First-principles data

single-layer MoS₂, one impact of a neutral 75 eV Ar atom, incident along the normal, aimed at a point 0.1 Å from the middle of the widest gap between the top atoms, on a line that passes 1.73 Å from S at the top and 1.87 Å from S at the top, slab at 0 K; r2SCAN molecular dynamics (remark: not checked against measurements; one trajectory, not a mean); kinetic energy of the transmitted Ar: 49.99 eV; share of its energy that the transmitted Ar keeps: 66.7 %; exit angle of the transmitted Ar (from the normal): 1 degrees; scattering angle of the transmitted Ar (from its incident direction): 1 degrees